Calculated properties

1. Ag₃IBr₂ [P3̄m1, No. 164]: GFN1-xTB (tight binding) minimum optical phonon frequency ω_min at the Γ point (imaginary modes negative) 38.31 1/cm
2. Ir3HgN [Pm-3m]: PET-OMat-S (machine-learned potential) minimum optical phonon frequency ω_min at the Γ point (imaginary modes negative) -118.2 1/cm
3. BaCd4La [F-43m]: PBEsol cell length a 8.620 Å, crystallographic density D_x 7.529 g/cm^3, mean NN distance 3.209 Å, smallest first-neighbour distance of lanthanum 3.571 Å, maximum first-shell La–neighbour separation r_max 3.732 Å
4. Ge5Si3 [P3m1]: GFN1-xTB (tight binding) (remark: doubtful: the gap is so narrow that the bands may be crossed or inverted) computed min. direct gap 0.060 eV